DFT results

The (110) surface of B2 VRu (space group Pm-3m) (8.4 Å film) was studied in DFT (r2SCAN), where its work function equals 4.69 eV.
Within DFT (r2SCAN), a (0001)-oriented RhIr3 surface (space group P63/mmc, #194) (6.6 Å slab) is found to have a work function of 5.63 eV.
a (11-20)-oriented Ir2HfSc2 surface (space group P-3m1, #164) (6.7 Å slab) was studied in DFT (r2SCAN), where its work function equals 3.82 eV.
a (11-20)-oriented Zr2NaAsTe2 surface (space group R-3m, #166) (7.9 Å slab) was studied in DFT (r2SCAN), where its work function equals 4.15 eV.
Within r2SCAN+rVV10+SOC, an ultrathin sheet of Ni5AsTe2 is found to have a work function of 4.27 eV.
a (10-11)-oriented NiCo surface (space group P-3m1, #164) (6.2 Å slab) was studied in DFT (PBEsol), where its work function equals 4.74 eV.
Within DFT (LDA), a (110)-oriented ZnFe surface (space group P4/mmm, #123) (7.1 Å slab) is found to have a work function of 4.49 eV.
a (110)-oriented ZnRhRuTi surface (space group P4mm, #99) (8.6 Å slab) was studied in hybrid DFT (HSE06), where its work function equals 4.55 eV.
A (001) thin film of iron monoarsenide (FeAs) (slab thickness of about 9 Å) was studied in hybrid DFT (HSE06) (remark: not the ground state; doubtful), where its work function equals 4.81 eV.
A (100) thin film of InAu4Pd (roughly 9 angstroms thick, using the ordered phase's crystallographic axes, outermost gold atoms replaced by nickel) was studied in DFT (r2SCAN) (remark: doubtful), where its work function equals 4.30 eV.
Within DFT (PBEsol), a (001)-oriented Ag4CaP2 surface (space group P42/mnm, #136) (6.1 Å slab) is found to have a work function of 4.53 eV.
a (110)-oriented IrGe2 surface (space group Fm-3m, #225) (16.7 Å slab) was studied in DFT (r2SCAN), where its work function equals 4.74 eV.
A (110) thin film of Hf4C3N (thickness ≈ 11 Å, indexed as {100} in the underlying cubic cell, O substituted for the outermost C) was studied in DFT (PBEsol), where its work function equals 2.71 eV.
Within rev-vdW-DF2, a (001) thin film of In2PdLa (about 11 Å thick, with cadmium in place of the outermost indium) is found to have a work function of 3.99 eV.
Within DFT (r2SCAN), a (100)-oriented In6Y surface (space group P4/nbm, #125) (9.8 Å slab) is found to have a work function of 4.00 eV.
a (110)-oriented NbTi4CN4 surface (space group I4/mmm, #139) (8.5 Å slab) was studied in hybrid DFT (HSE06), where its work function equals 2.84 eV.
An ultrathin sheet of titanium(II) telluride (TiTe) (space group P4/nmm, #129) (layer count 3) was studied in MS-B86bl, where its work function equals 3.69 eV.
a (10-10)-oriented Zn3Au2 surface (space group P-3m1, #164) (11.1 Å slab) was studied in DFT (r2SCAN), where its work function equals 4.49 eV.
a (001)-oriented NiCo2 surface (space group I41/amd, #141) (5.2 Å slab) was studied in DFT (PBEsol), where its work function equals 4.83 eV.
Within DFT (PBEsol), the (100) surface of rutile CrO2 (space group P42/mnm) (4.4 Å film) is found to have a work function of 5.76 eV.
Within DFT (PBEsol), the (10-10) surface of Ta2Ni3Al (space group P63/mmc) (8.4 Å film) is found to have a work function of 4.42 eV.
Within rev-vdW-DF2, a (10-10)-oriented Rh2La surface (space group P63/mmc, #194) (13.9 Å slab) is found to have a work function of 3.00 eV.
Within SCAN+rVV10, a (001)-oriented GaAuCa surface (space group C2/m, #12) (10.7 Å slab) is found to have a work function of 3.09 eV.
An ultrathin sheet of SnHfS2Te2 (space group P2/m, #10) (layer count 2) was studied in rev-vdW-DF2 (remark: doubtful), where its work function equals 5.57 eV.